Simulation summary

crystal  space group  case  theory  lowest optical phonon frequency at Γ (imaginary shown as negative) [cm⁻¹]
LiTi2Se4  Fd-3m, no. 227  -  GFN1-xTB (tight binding)  80.93
Hf2SnO6  P-3m1, no. 164  -  PET-MAD-S 1.6+D3(BJ) (machine-learned potential)  85.03
LaZn3Si2  P6/mmm, no. 191  -  GGA-PBE  38.48
purple plague (AuAl2)  -  +0.5% strain applied along the [111] axis  PET-OMAD-S (machine-learned potential)  219.2
Fe3CoPt4Mn4  Pmm2  -  PET-OMat-S (machine-learned potential)  63.89
Cs4RhCuC4  P-3m1, no. 164  -  PET-OMat-S (machine-learned potential)  35.89
SnPtS4  P2/m, no. 10  (100) biaxial strain, ε∥ = +1%, ε⊥ = 0  PET-OMat-S+D3(BJ) (machine-learned potential)  100.4
CuZnS2  P3m1, no. 156  (0001) biaxial strain, ε∥ = +3%, ε⊥ = 0  GGA-PBEsol  71.67
NbCrCN  P3m1, no. 156  -  GGA-PBE  239.6
NaSbTe2  R-3m, no. 166  under uniaxial strain of +3.6% in the [0001] direction, other dimensions fixed  GGA-PBEsol  80.05
IrCo6  Cmcm, no. 63  -  PET-OMat-S (machine-learned potential)  -77.66
ordered MgS0.75Te0.25  P3m1, no. 156  -  GGA-PBEsol  37.11